DFT results

formula	case	method	result
first transition state in the aqueous cleavage of the B-O bond of B(OH)2-OSi(OH)3 (a cluster model of borosilicate glass) by HF with H3O⁺	3 further explicit waters, etchant at 1 mol/L, its parts already together, associative path; at this point: B-F forms and H transfer	B3LYP-D4/C-PCM	internuclear distance of the scissile B–O bond to the leaving group 1.394 Å; magnitude of the unstable-mode frequency 375 cm^-1; internuclear distance of the nascent B–F bond 1.945 Å; angle of the bond being formed to the leaving-group bond 98 °
second intermediate in the aqueous cleavage of the B-O bond of B(OH)2-OSi(OH)3 (a cluster model of borosilicate glass) by HF with H3O⁺	3 further explicit waters, etchant at 1 mol/L, its parts already together, associative path; at this point: adduct	B3LYP-D4/C-PCM	internuclear distance of the scissile B–O bond to the leaving group 1.423 Å; interatomic distance between B and F in the new bond 1.414 Å; bond angle between the newly attached and departing groups 113 °
protolytic elimination of HBr from BBr₃ + HCOOH to form BBr₂OCHO in the gas phase	-	ωB97X-D3(BJ)	B-O distance (new bond, first product) 1.36 Å; B–O Mayer bond order in the first product (new bond) 1.40; Hirshfeld charge q(B) in the first product 0.19 e; H-Br distance (new bond, second product) 1.42 Å; H–Br Mayer bond order in the second product (new bond) 0.99
first transition state in the aqueous cleavage of the B-O bond of B(OH)2-OSi(OH)3 (a cluster model of borosilicate glass) by water (helped by NH3)	3 further explicit waters, etchant at 1 mol/L, associative path; at this point: B-O forms and H transfer	B3LYP-D4/C-PCM	internuclear distance of the scissile B–O bond to the leaving group 1.397 Å; magnitude of the unstable-mode frequency 248 cm^-1; internuclear distance of the nascent B–O bond 1.988 Å; angle of the bond being formed to the leaving-group bond 97 °